{"formula": "cubic BN", "case": "H at an interstitial site (H_i), charge state -1, C_3v symmetry", "xc": "HSE06 at r2SCAN's lattice", "bond length H-B (at the defect) [Å]": 1.176}